orthorhombic ordered Ti₄Zn₀.₅Cd₀.₅ (Cmmm, #65)
functional: optB88-vdW
density of states within about 0.4 eV of the Fermi level: 1.293 states/eV per atom